First-principles data

[optB88-vdW] W3Nb (space group Ama2) (remark: doubtful): mean density of states in a window of roughly ±0.2 eV centred on EF = 0.701 states/eV per atom
[HSE12s+SOC] Si3Se4 (space group C2/m): mean density of states in a window of roughly ±0.2 eV centred on EF = 0.266 states/eV per atom
[DFT (r2SCAN)] YZrZn4 (space group F-43m), on the lattice of YZrAl4: mean density of states in a window of roughly ±0.2 eV centred on EF = 1.190 states/eV per atom
[MVS] HfZr2C (space group Cmmm): mean density of states in a window of roughly ±0.2 eV centred on EF = 0.496 states/eV per atom, Fermi velocity averaged over the Fermi surface = 4.363 10⁵ m/s
[DFT-PBEsol] FeCu2In4 (space group I4/mmm) (remark: not the ground state): mean density of states in a window of roughly ±0.2 eV centred on EF = 0.645 states/eV per atom, spin polarization near the Fermi level = -60.01 %, Hill shear modulus = 37.26 GPa, VRH-averaged elastic modulus E = 98.69 GPa, elastic constant C11 = 156.1 GPa, elastic constant C12 = 37.62 GPa
[TM] RuIr3 (space group Pmmm): mean density of states in a window of roughly ±0.2 eV centred on EF = 0.868 states/eV per atom, Fermi velocity averaged over the Fermi surface = 5.942 10⁵ m/s
[DFT (LDA)] cobalt monosilicide (space group Pnma), +1% uniaxial strain along [010], other dimensions held: mean density of states in a window of roughly ±0.2 eV centred on EF = 0.574 states/eV per atom, energy difference ΔE with respect to the unstrained lattice = 0.805 meV/atom, uniaxial stress (tension positive) = 2.207 GPa
[r2SCAN-L] SrPdZnAl2 (space group I4mm): mean density of states in a window of roughly ±0.2 eV centred on EF = 0.512 states/eV per atom